Simulation summary

According to HSE06, CaMg3Zn in I4mm has a calculated band gap Eg of 0.0 eV.

At the TASK level, Ag2S2Sr in No. 164 shows a calculated band gap Eg of 2.0 eV.

According to HSE06, Sn4AsSbBr2 in P2/m has an average volume per atom of 30 Å³ per atom.

According to r2SCAN, Cu2SnTe3 in No. 44 has a softest optical mode frequency at q = 0 (negative if unstable) of 47.71 cm-1.

At the r2SCAN level, Al2GaN4Sc in No. 65 (+1.2% uniaxial strain along [100]) shows a longest Ga–neighbour distance in the first coordination sphere of 2.097 Å and a mean transverse strain ε_trans of -0.249 %.

According to PBEsol, In3N2PY6 in No. 12 has a calculated band gap Eg of 0.0 eV.

According to r2SCAN, Ge2P3SbZn2 in No. 5 has a softest optical mode frequency at q = 0 (negative if unstable) of 82.42 cm-1.

At the PET-MAD-S 1.6 (machine-learned potential) level, CdMgSe3Zn in No. 44 shows an average volume per atom of 26 Å³ per atom.